Computed values

EuPdPt (Imma); r2SCAN; V_zz at the Eu nucleus: 1.02 ×10²¹ V/m²; quadrupole asymmetry parameter for europium: 0.76; Eu quadrupolar coupling constant C_Q (absolute value): 22.3 MHz; position of the highest-frequency peak in the europium NQR spectrum: 6.13 MHz; V_zz at the Pd nucleus: -12.0 ×10²¹ V/m²; quadrupole asymmetry parameter for palladium: 0.07
C₁₃H₁₅BrO₃ (P2₁); r2SCAN+rVV10 shifted to the HSE06 gap; refractive index at 589 nm for light polarized along b: 1.72; principal refractive index at 589 nm (9° from a): 1.72; refractive index at 589 nm approximately along c*: 1.81
FePt₉Ga₂ (P4/mmm); r2SCAN; formation enthalpy: -0.41 eV/atom
KCe₂AgSe₄ (Cmcm); r2SCAN+rVV10; average partial charge on potassium by Bader partitioning: 0.83 e; average partial charge on silver by Bader partitioning: 0.16 e; average partial charge on cerium by Bader partitioning: 1.80 e; average partial charge on selenium by Bader partitioning: -1.15 e
WNi₅Ir₆ (Immm); r2SCAN; resistivity × MFP, worst axis: 11.7 ×10⁻¹⁶ Ω m²; charge-current spin polarization P_j: -7 %
Sr9Sn3O2 (P-3m1), 119Sn Mössbauer spectrum; r2SCAN; mean isomer shift δ with respect to CaSnO₃ or SnO₂: 1.75 mm/s
marcasite-type RuTe2 (Pnnm); r2SCAN; electron effective mass along b: 0.57 m_e; electron effective mass along the a axis: 0.84 m_e; conduction-band effective mass along c: 1.0 m_e
YRh₃Ge₂ (P6/mmm); r2SCAN (remark: metallic, and in good metals electrons carry most of the heat); B/G: 1.83; speed of sound (longitudinal): 5.79 km/s; transverse acoustic velocity: 3.25 km/s; v_m: 3.62 km/s; characteristic Debye temperature Θ: 421 K; glass limit of κ_lat: 1.0 W m-1 K-1
In3Sn2Bi (P21/m); r2SCAN; resistivity × MFP, worst axis: 15.1 ×10⁻¹⁶ Ω m²
Ba3Pt2Zn2As4 (P-3m1); r2SCAN+rVV10; average Bader volume per Ba atom: 26.2 Å^3; average Bader volume per Pt atom: 26.7 Å^3; average Bader volume per Zn atom: 16.2 Å^3; average Bader volume per As atom: 27.2 Å^3
NaGdFeH₆ (F4̄3m); HSE06; calculated band gap E_g: 3.80 eV
CsLu(SeO₄)₂ (P3̄); r2SCAN shifted to the HSE06 gap; long-wavelength index of refraction: 1.63; electronic contribution to the dielectric constant: 2.65; n at 589 nm: 1.64; Δn (long-wavelength limit): 0.014; birefringence Δn at 589 nm: 0.014; V_d: 56